DFT results

crystal	space group	system	functional	remark	result
tetragonal LiCaMg2	P4/mmm	+2.4% isotropic strain within the (001) plane	PBEsol	-	calculated bandgap energy 0.00 eV
Fe7Ni	Im-3m	-1.6% biaxial strain in the (111) plane	PBE	-	lattice parameter a 5.677 Å; ρ 8.165 g/cc; mean nearest-neighbour distance 2.444 Å; shortest center-to-vertex distance in the Fe coordination polyhedron 2.444 Å; maximum distance from Fe to its first-shell neighbors 2.501 Å; lattice strain perpendicular to the (111) planes 0.984 %
PdAu	R-3m	-	PBEsol	-	atomic volume 15.9 A^3/atom
Ta2NbCN2	Imm2	-	revTPSS	doubtful: it includes the strain energy of another functional's geometry	heat of formation -0.89 eV atom⁻¹